DFT-r2SCAN gives a (111)-oriented surface of CaBe2Ge2-type TbIr2Si2 a surface energy σ of 1.86 J/m².
DFT-r2SCAN gives a (210)-oriented surface of Co2ZrGe [No. 225] a surface energy σ of 2.18 J/m².
DFT-r2SCAN predicts that the (001) surface of MnScTiO4 [Imma] has a surface energy σ of 1.21 J/m².
DFT-r2SCAN gives a (111)-oriented surface of YbCoGe2 [No. 63] (no spin) a surface energy σ of 1.21 J/m².
DFT-PBEsol predicts that a (104)-oriented surface of LaIr2Si2 [No. 139] has a surface energy σ of 1.76 J/m².
DFT-r2SCAN gives a (100)-oriented surface of Ti7Al13 [No. 47] a surface energy σ of 1.92 J/m².
DFT-r2SCAN predicts that the (011) surface of Zr6Ni7Sn6 [C222] has a surface energy σ of 1.95 J/m².
RPBE gives a (132)-oriented surface of eta′-Cu6Sn5 a surface energy σ of 0.59 J/m².
DFT-r2SCAN predicts that a (001)-oriented surface of WO3 [No. 122] has a surface energy σ of 0.68 J/m².
DFT-r2SCAN gives a (110)-oriented surface of Sr12Ge3SiO8 [No. 197] (remark: may be polar) a surface energy σ of 0.70 J/m².
DFT-r2SCAN predicts that the (021) surface of Hf2ZrO [Cc] has a surface energy σ of 1.93 J/m².
DFT-r2SCAN predicts that a (101)-oriented surface of LiGdHg16Be2Se20 [No. 81] (remark: perhaps lowered by a distortion) has a surface energy σ of 0.27 J/m².
r2SCAN+rVV10 predicts that a (01-14)-oriented surface of K3Sc3Te2Se4 [No. 164] has a surface energy σ of 0.42 J/m².
r2SCAN+rVV10 predicts that a (0001)-oriented surface of Mg2ZrN2 [No. 164] has a surface energy σ of 1.10 J/m².
DFT (LDA) gives a (001)-oriented surface of Hf6Cd4Tl2N3 [No. 12] a surface energy σ of 0.81 J/m².
DFT-r2SCAN gives a (10-1)-oriented surface of Ta35WN18 [No. 8] a surface energy σ of 3.11 J/m².
DFT-r2SCAN gives a (110)-oriented surface of YMn2B2C [No. 139] a surface energy σ of 1.74 J/m².
DFT-r2SCAN predicts that a (21-30)-oriented surface of Ba3Ca3IrGa2 [No. 189] has a surface energy σ of 0.49 J/m².
r2SCAN+rVV10 predicts that the (311) surface of Ba2BiAlO6 [Fm-3m] (remark: may be polar) has a surface energy σ of 1.14 J/m².
DFT-r2SCAN gives a (111)-oriented surface of Zr6CuAu2 [No. 69] a surface energy σ of 1.87 J/m².
DFT-r2SCAN gives a (11-1)-oriented surface of CaBi2O4 [No. 15] a surface energy σ of 0.37 J/m².
DFT-r2SCAN gives a (201)-oriented surface of Ag3TaTe4 [No. 6] (remark: perhaps lowered by a distortion) a surface energy σ of 0.11 J/m².
r2SCAN+rVV10 predicts that the (10-1) surface of Sb8Te [C2/m] has a surface energy σ of 0.28 J/m².
DFT-r2SCAN gives a (100)-oriented surface of CaO2 [No. 205] a surface energy σ of 0.73 J/m².